DFT results

At the rev-vdW-DF2//r²SCAN+rVV10 level, the reaction SiMe3(NMe2) → SiMe3* + NMe2* (dissociative adsorption) on clean copper (110) surface (1.08 nm² simulation cell) (remark: r2SCAN+rVV10 missed its lab check on barriers; a lower path may exist) shows an activation energy with respect to the adsorbed reactant of 1.51 eV, an ETS relative to separated reactants of 0.59 eV, a reverse barrier height Eb,rev of 1.31 eV and an energetic span of the reaction path (largest rise from any state to a later one) of 1.51 eV. At the ωB97M-V//r²SCAN+rVV10 level, the reaction N-H* + AlMe3 → N-AlMe2* + CH4 (first ligand exchange) on AlN (10-10) surface, NH2:Al = 1:1 and H:N = 1:1 in the top layer, NH2 on Al and H on N (0.93 nm² simulation cell) (remark: r2SCAN+rVV10 missed its lab check on barriers; a higher saddle may lie on the way; other bonds change too) shows an activation energy with respect to the adsorbed reactant of 1.28 eV, an ETS relative to separated reactants of -0.18 eV and a reverse activation barrier measured from the adsorbed final state of 1.04 eV. At the r²SCAN+rVV10 level, the reaction O-H* + Ru(tmm)(CO)3 → O-Ru(CO)3(tmm·H)* (Ru(tmm)(CO)3 = tricarbonyl(trimethylenemethane)ruthenium) on H/O/TiN(111) with a full O layer on the next-layer N sites and an H:O ratio of 1:3, H sitting on O (0.93 nm² periodic slab model) (remark: this method missed its lab check on barriers; a structure isn't fully relaxed; the saddle may be that of another motion) shows an energy barrier with respect to the adsorbed state of 1.58 eV and an ETS relative to the separated reactants of 0.85 eV. At the RPBE//r²SCAN+rVV10 level, the etch step (*O)2(*SiH)SiF + HF(g) → (*O)2SiF2 + *SiH2 (HF breaking the Si-Si dimer bond; O inserted in two of its back bonds) on Si(100) 2×1 with both atoms of every dimer bearing one H (in-plane supercell area: 1.18 nm2) (remark: r2SCAN+rVV10 missed its lab check on barriers) shows a reaction barrier with respect to the adsorbed reactant of 1.67 eV, a transition state energy with respect to the separated reactants of 1.63 eV and a transition-state energy relative to the final state, ETS − EFS of 3.06 eV.